{"compound": "pseudobrookite Sc2TiO5", "method": "HSE", "computed band gap [eV]": 4.93}
{"compound": "anti-CdI2-type Ta2C (0001) surface", "method": "r²SCAN", "remark": "on (0001), with the saddle 0.45 eV below the gas", "barrier to splitting gaseous H2O in r2SCAN [eV]": 0.00}
{"compound": "CaMg11Al", "space_group": "C2/m", "method": "r²SCAN", "density [g/cm³]": 1.81, "energy above competing phases [meV/atom]": 29, "cohesive energy [eV/atom]": 1.91, "states at Fermi level [per eV per atom]": 0.39}
{"compound": "BaSrBi3", "space_group": "Pnna", "method": "r2SCAN+rVV10", "volume [Å³/atom]": 36.8}
{"compound": "Fe5Ni (151) surface", "space_group": "Cmmm", "method": "r²SCAN", "work function [eV]": 4.38}
{"compound": "6H-BaRuO3", "space_group": "P63/mmc", "system": "(11-22) surface", "method": "r²SCAN", "surface energy [J/m2]": 1.20}
{"compound": "MnGaSn", "space_group": "I4/mmm", "method": "r²SCAN", "remark": "the magnetic order is undecided", "largest atomic moment [μB]": 3.63, "magnetisation [T]": 0.00, "size of the spin polarisation at Fermi level [%]": 0.00, "lead of parallel spins over the best other order [meV per magnetic atom]": -4}
{"compound": "CaHf3N4", "space_group": "P63/mmc", "method": "r²SCAN", "shear modulus [GPa]": 152, "Young's modulus [GPa]": 371}
{"compound": "defect chalcopyrite ZnIn2Te4", "method": "r2SCAN+rVV10", "formation energy [eV/atom]": -0.47}
{"compound": "In4SnS4", "space_group": "Pa-3", "method": "r²SCAN", "remark": "no self-trapped carrier was found", "hole self-trapping energy [eV]": 0.00}
{"compound": "ordered Rb0.5K0.5Te", "space_group": "Pmc21", "method": "r2SCAN+rVV10", "net magnetic moment [μB/atom]": 0.00}
{"compound": "AgCd2InS4", "space_group": "Cm", "method": "DD-RSH-CAM with spin-orbit coupling", "computed excess of the least direct gap over the band gap by DD-RSH-CAM [eV]": 0.00}
{"compound": "YZrRu2 (111) surface", "space_group": "P4/mmm", "method": "r2SCAN+rVV10", "surface energy [J/m2]": 2.41}
{"compound": "BiScO2", "space_group": "P63/mmc", "method": "r²SCAN", "formation energy [eV/atom]": -2.54}
{"compound": "Mg3Se2S", "space_group": "Cc", "system": "copper-for-magnesium substitution", "method": "the study of a defect in DD-RSH-CAM (with r2SCAN+rVV10's lattice and size correction)", "defect's donor level by DD-RSH-CAM, below the conduction-band bottom [eV]": 4.18, "defect's acceptor level by DD-RSH-CAM, above the valence-band top [eV]": 3.02, "defect's deepest level by DD-RSH-CAM, from the nearer band edge [eV]": 1.78}
{"compound": "Rb2KAlP2 (010) surface", "space_group": "Ibam", "method": "HSE06, as a correction to r2SCAN+rVV10", "ionisation energy by HSE06 [eV]": 1.89, "electron affinity by HSE06 at the most stable face [eV]": 0.25}
{"compound": "tetragonal W5Si3 (101) surface", "method": "DFT-LDA", "work function [eV]": 4.91}
{"compound": "ordered ZnSn0.5Si0.5N2", "space_group": "Pmn21", "system": "titanium-for-tin substitution", "method": "the study of a defect (r2SCAN, against HSE06's band edges)", "defect's formation energy in mid-gap, under the growth that favours it [eV]": 0.27}
{"compound": "Li23CuNb8O32", "space_group": "Cm", "system": "gap: HSE06, wavelength: 589, thickness: 500", "method": "r2SCAN with independent particles and HSE06's gap, where absorption reaches 1 per μm", "photon energy at which absorption reaches 1 per μm [eV]": 3.46}
{"compound": "NiAs-type PtSb", "space_group": "P63/mmc", "method": "r²SCAN", "bulk modulus [GPa]": 138}
{"compound": "CuRh2Te4 (111) surface", "space_group": "Fd-3m", "method": "r²SCAN", "work function [eV]": 4.67}
{"compound": "AgHgBr3 (11-1) surface", "space_group": "P21/m", "method": "r2SCAN+D4", "remark": "perhaps lowered by a distortion", "surface energy [J/m2]": 0.14}
{"compound": "ordered Na0.5Li0.5AsS2", "space_group": "P1", "system": "neutral sulfur vacancy, S-rich", "method": "r²SCAN", "formation energy [eV]": 1.06}
{"compound": "Y2MgRh2", "space_group": "Immm", "method": "r²SCAN", "computed band gap [eV]": 0.00}